Calculated properties

Hg₂P₃Cl (C2/c, #15) by DFT-r2SCAN -> optical dielectric constant 9.89, ionic dielectric constant 8.76, refractive index n 3.14, birefringence 0.241, electronic zero-frequency reflectivity R(0) 0.268, electronic polarizability αe 23.9 Å³ per formula unit